r²SCAN+rVV10 run on CsTlGeOS2 (space group C2/m) finished: density of states effective mass for electrons = 1.5 mₑ, N_C (300 K) = 4.8e+19 cm^-3, energy separation to the next conduction band = 0.42 eV, effective mass (holes) = 1.1 mₑ, density of states effective mass of holes = 2.8 mₑ, effective DOS N_v (T = 300 K) = 1.2e+20 cm^-3